{"formula": "bare Si(001)-2×1", "case": "gain peak (mostly the P-H stretch of PH2 bonded to Si) in the infrared difference spectrum (after less before, reacting groups only, field normal to the surface, 20 cm-1 line width) of the step PH3(g) → PH2* + H* (at the two atoms of one dimer (bare Si and bare C)), 2.4 nm² surface cell", "xc": "r2SCAN+rVV10", "remark": "the product may have lower forms", "harmonic vibrational wavenumber ν̃ [cm^-1]": 2343}
{"formula": "hydroxylated α-cristobalite SiO2(101) (single silanols, 4.9 OH/nm²)", "case": "band of the O-H stretch of hydrogen-bonded OH bonded to Si (the lower in wavenumber of 2 such; one mode per cell) at the reacting site after the step Hf-O-H* + SiCl4 → Hf-O-SiCl3* + HCl (earlier: HfCl4 binds at O-H and loses Cl as HCl, then H2O replaces the grafted group's Cl with OH, releasing HCl (three times)), 1.6 nm² surface cell", "xc": "r2SCAN+rVV10", "remark": "such values missed their lab check in r2SCAN+rVV10; the product may have lower forms", "harmonic vibrational wavenumber ν̃ [cm^-1]": 3441, "harmonic frequency ω of the deuterated analog (D for H) [cm^-1]": 2511}